Compound; Symmetry; System; Method; Remark; A_iso(¹⁷⁷Hf) [MHz]; ¹⁷⁷Hf dipolar HFC A_dip (A∥ = A_iso + 2A_dip) [MHz]
ordered Hf0.5Zr0.5O2; Pc; defect pair of a fluorine-for-oxygen substitution and an yttrium-for-zirconium substitution (F_O–Y_Zr), polar orthorhombic phase, Hf and Zr in alternate (001) planes, charge -1, spin 1/2, on the O site with 1 Hf and 2 Zr at a mean 2.11 Å, about C1 symmetry, nucleus: Hf with 7 O at 2.06 to 2.23 Å, 3.39 Å from the atom with the most spin; DD-PBE0 on HSE06 geometries; "hardly checked against measurements for such a metal; this charge is never the stable one; the isotropic part lacks core polarization"; 25.9; -0.85
baddeleyite-type HfO2; -; defect pair of a carbon-for-oxygen substitution and an interstitial copper atom (C_O–Cu_i), charge 0, spin 1/2, on the O site with 4 Hf at a mean 2.20 Å, about C1 symmetry, nucleus: Hf with 6 O at 2.04 to 2.25 Å and 1 C at 2.33 Å, 2.33 Å from the atom with the most spin; r²SCAN on HSE06 geometries; "hardly checked against measurements for such a metal; the isotropic part lacks core polarization"; 86.5; 13.1
rocksalt MgO; -; hafnium-for-magnesium substitution (Hf_Mg), charge 0, spin 1, about C2h symmetry, nucleus: Hf with 6 O at 2.19 to 2.22 Å, part of the defect and with the most spin; PBEsol on HSE06 geometries; "hardly checked against measurements for such a metal; another electronic state than HSE06's; not a gapped ground state in this method; the orbital term is left out, and may be large; the isotropic part lacks core polarization"; 50.0; 4.83
m-O2Zr; -; defect pair of a hafnium-for-zirconium substitution and a nitrogen-for-oxygen substitution (Hf_Zr–N_O), charge +2, spin 1/2, on the O site with 3 Zr at a mean 2.09 Å, about C1 symmetry, nucleus: Hf with 6 O at 2.06 to 2.25 Å and 1 N at 2.24 Å, part of the defect, 2.24 Å from the atom with the most spin; HSE; the isotropic part lacks core polarization; -15.5; -0.82
hafnon (HfO4Si); -; defect pair of a nitrogen-for-oxygen substitution and a phosphorus-for-silicon substitution (N_O–P_Si), charge +1, spin 1/2, about Cs symmetry, nucleus: Hf with 7 O at 2.07 to 2.29 Å and 1 N at 2.24 Å, 2.24 Å from the atom with the most spin; HSE; the isotropic part lacks core polarization; -18.6; -1.13